First-principles data

We ran r²SCAN+U on Fe3(HPO4)4·4H2O (P2_1/c) and found that its max. atomic-sphere spin moment ms is 4.03 Bohr magnetons and its relative energy of the lowest-lying non-altermagnetic spin structure (lowest altermagnet taken as zero) is -2.0 meV per magnetic atom.
When C10H11NO2 (P-1) is calculated with r²SCAN+rVV10, the bandgap pressure coefficient αP is -135 meV/GPa, the calculated volume deformation potential of the band gap aV is 1.91 eV, the calculated logarithmic volume derivative of the minimum direct bandgap is 1.98 eV and the bulk modulus is 14.2 GPa.
We ran r2SCAN on WIrB4 (P-6m2) and found that its (ρλ)_max (worst transport axis) is 17.4 ×10⁻¹⁶ Ω m².
When CaMg14CoO16 (Pmmm) is calculated with r²SCAN+U, the magnetic moment per atom is 0.0 μB per atom.
We ran r²SCAN+rVV10 on Fr2AgBiCl6 (Fm-3m) and found that its valence-band separation Ev1 − Ev2 is 0.64 eV.
We ran HSE06 on TaSe4 (P4/mcc) and found that its calculated band gap with SOC is 0.00 eV.
When RbCuThTe3 (Cmcm) is calculated with r²SCAN+rVV10, the electron effective mass along a is 0.43 m_0, the electron effective mass along [010] is 1.3 m_0 and the electron effective mass along the c axis is 1.5 m_0.
When ScGa3 (R-3m) is calculated with r2SCAN, the bare conduction-electron plasma energy Ep is 4.35 eV, the energy of the lowest plasmon mode is 14.57 eV, the LSPR quality factor −ε′/ε″ (λ = 633 nm) is 0.25, the fraction of incident sunlight absorbed by an opaque specimen is 31 %, the visible light transmission (VLT) through a 10 nm film is 11 % and the hyperbolic window width is 0.00 eV.